Computed values

C_Si–H complex near the interface between SiO₂ and the polar faces of 4H-SiC, 1.4 Å into the 4H-SiC from interface 2, the C face, (000-1), of 4H-SiC against SiO2; HISS (remark: one site in one model; includes a wider rearrangement of the stack; its depth differs with its charge; the same calculation in HSE06 missed its lab check); transition level above valence band of 4H-SiC (+3/+1): 0.57 eV
Ti₂AlN (space group P6₃/mmc, no. 194), Sb_N; DFT (r2SCAN); Bader charge of Sb: -1.15 e; magnetic moment of Sb: 0 μB; relaxation volume: 28.8 Å³; shortest Sb-Ti distance: 2.41 Å; shortest Sb-N distance: 3.04 Å